{"formula": "TiRe₂S₄Se₂", "sg": "#156", "xc": "r²SCAN+D3(BJ)", "DOS within ~0.2 eV of E_F [states/eV per atom]": 0.539}
{"formula": "Ti₅In₃", "sg": "#65", "xc": "HISS", "DOS within ~0.2 eV of E_F [states/eV per atom]": 0.717}
{"formula": "Ti2V2C3", "sg": "R3m", "case": "-2% biaxial strain in the (0001) plane", "xc": "LAK", "DOS within ~0.2 eV of E_F [states/eV per atom]": 0.388}
{"formula": "LaCoGa₅", "sg": "#123", "xc": "LDA", "DOS within ~0.2 eV of E_F [states/eV per atom]": 0.361}